Calculated properties

GeSnTe3 (P-31m, No. 162), 2D slab, 1 layer
functional: rVV10
WF: 5.11 eV

Hf2Ru (P4/mmm), (110) surface, 9.1 Å film
functional: r²SCAN
E_surf: 2.02 J/m^2

CuLaNiY (Amm2, No. 38)
functional: r2SCAN+rVV10
D(E) averaged from about 0.4 eV below to about 0.4 eV above EF: 0.785 states/eV per atom

Au4Br3F (Cmm2, No. 35), neutral vacant fluorine site, 32-atom cell, from the pure elements
functional: r2SCAN+D4+SOC
remark: doubtful: it includes the strain energy of another functional's geometry
formation energy E_f: 2.90 eV

STeW (F-43m, No. 216), substitutional chlorine on the sulfur site, 1 in 16
functional: vdW-DF2
remark: doubtful: it includes the strain energy of another functional's geometry
substitution energy E_sub: 0.58 eV

(1 0 0) GeLaPPd surface (P4/nmm, No. 129), 6.2 Å film
functional: HSE12s
WF: 3.66 eV

(0 1 0) AgSe3Sn2 surface (Immm, No. 71), 11.4 Å film
functional: PET-OMat-S (machine-learned potential)
E_surf: 0.11 J/m^2

(1 1 0) PbSe2 surface (Pa-3, No. 205), 5.1 Å film
functional: PBEsol
E_vac − E_CBM: 3.64 eV

TiMo2Al (F-43m)
functional: LDA
D(E) averaged from about 0.4 eV below to about 0.4 eV above EF: 0.918 states/eV per atom

Ti2Rh9Zn (P4/mmm), neutral Ti vacancy, 48-atom cell
functional: r²SCAN
mean radial shift ⟨Δr⟩ of the defect's first neighbours (negative if inward): -0.038 angstrom
largest host-atom relaxation distance: 0.060 angstrom

InNi3 (P6_3/mmc, No. 194), substitutional rhodium on the indium site, 1 in 6
functional: BLYP
remark: doubtful: the average over energy may be far from the value at the Fermi level itself, and can even change the other way
near-EF spin polarization: -17.76 %

β-Mg2O4Si, substitutional platinum on the silicon site, 1 in 8
functional: HSE06
calculated largest spacing between adjacent energy levels near the Fermi level: 2.335 eV
calculated highest occupied to lowest unoccupied eigenvalue gap: 2.204 eV
total spin moment ms of the cell: 2 Bohr magnetons
maximum spin magnetic moment on a single atom: 0.855 Bohr magnetons
experimental value: undoped Mg2O4Si (forsterite, Pnma): optical gap = 7.5 eV (single crystal, onset of absorption, possibly excitonic, band gap may be higher, optical transmission)

NbSeTe (R3m), sheet, 1 layer
functional: PET-OMAD-S (machine-learned potential)
remark: doubtful: it includes the strain energy of another functional's geometry
formation energy from the elements: -0.63 eV/atom

Os3RuTa4 (C2, No. 5)
functional: PET-MAD-S 1.6 (machine-learned potential)
formation energy from the elements: -0.28 eV/atom

Ga3InSe4Te2 (Cm, No. 8), neutral indium interstitial, 30-atom cell
functional: HSE06
calculated largest spacing between adjacent energy levels near the Fermi level: 0.319 eV
calculated highest occupied to lowest unoccupied eigenvalue gap: 0.000 eV

Ta6Mo5Co (Immm), (001) surface, 13.5 Å film
functional: r²SCAN
D(E) averaged from about 0.2 eV below to about 0.2 eV above EF: 0.775 states/eV per atom